{"compound": "Ba₄Ta₂O₉(0001)/Sb₂TeSe₂(0001) heterojunction", "method": "r²SCAN+rVV10 with HSE06 band edges", "remark": "this method missed its lab check", "valence band offset (Ba₄Ta₂O₉ relative to Sb₂TeSe₂) [eV]": -0.05}
{"compound": "Cmcm BaPdS2(010) on Fd-3m Si(111)", "method": "r²SCAN+rVV10 with HSE06 band edges", "remark": "this method missed its lab check", "valence band offset (BaPdS₂ relative to Si) [eV]": -0.38, "conduction band offset (BaPdS₂ relative to Si) [eV]": -0.29}